Calculated properties

The (11-20) face of PtSeTe in P3m1 (film 5.9 angstroms in thickness) was studied in LDA (remark: doubtful), where its density of states within about 0.2 eV of the Fermi energy equals 0.393 states/eV per atom.

Within PBEsol, the (001) surface of FeB-type YNi in Pnma (5.4 Å film) (remark: doubtful: the k-mesh, or the interpolation on it, may be too coarse) is found to have a density of states within about 0.2 eV of the Fermi energy of 0.572 states/eV per atom.

The (001) face of Au in Fm-3m (film 6.1 angstroms in thickness) was studied in PBE+SOC, where its density of states within about 0.2 eV of the Fermi energy equals 0.326 states/eV per atom.

Within PBE+D4, SbGaSe2Te in R3m is found to have a density of states within about 0.2 eV of the Fermi energy of 0.165 states/eV per atom.